{"compound": "tetragonal Ba₂SrCaAg", "space_group": "P4/mmm", "method": "r2SCAN", "wavelength (dip in reflectance) [nm]": 460, "reflectance (dip in reflectance) [%]": 44}